Computed values

| Compound | Symmetry | System | Method | Remark | b-axis lattice thermal conductivity at 300 K (BTE, r2SCAN) with the atomic mass of one element changed [W m-1 K-1] | Lattice thermal conductivity along the c axis at 300 K (BTE, r2SCAN, one element's mass modified) [W m-1 K-1] |
|---|---|---|---|---|---|---|
| monoclinic VCa<sub>5</sub>O<sub>6</sub> | C2/m | temperature: 300, mass of: V, mass: 157.0 | Boltzmann equation in r²SCAN, with V's mass set to 157 | without scattering by spins | 10.86 | 10.61 |
| tetragonal ordered Hg<sub>0.5</sub>Zn<sub>0.5</sub>SnAs<sub>2</sub> | I-4 | temperature: 300, mass of: Hg, mass: 112.4 | Boltzmann equation in r²SCAN+rVV10, with Hg's mass set to 112.4 | without scattering by electrons | 5.39 | 4.97 |
| orthorhombic AuZr<sub>3</sub>S | Cmcm | temperature: 300, mass of: S, mass: 1.0 | Boltzmann equation in r²SCAN, with S's mass set to 1 | without scattering by electrons; metallic, and in good metals electrons carry most of the heat; the lattice part leaves out scattering by electrons, so may be too high | 1.96 | 3.18 |
| orthorhombic CrLiGeO<sub>4</sub> | Imma | temperature: 300, mass of: Li, mass: 65.0 | Boltzmann equation in r²SCAN, with Li's mass set to 65 | without scattering by spins | 16.38 | 17.56 |